Ca at the Hf position neighboring C at the O position in monoclinic HfO2 was studied in HSE06 hybrid DFT, where its complex binding energy (energy released on pairing) for Fermi energy at mid-gap equals 2.34 eV and its complex binding energy (energy released on pairing) for Fermi energy at the conduction band edge equals -1.66 eV.
Si at the Zr position neighboring N at the O position in monoclinic ZrO2 (P21/c, No. 14) was studied in PBE0 (remark: the host may rearrange around N_O(+3)), where its complex binding energy (energy released on pairing) for (N_O-Si_Zr)³⁺ formed from N_O³⁺ + Si_Zr⁰ equals 2.59 eV.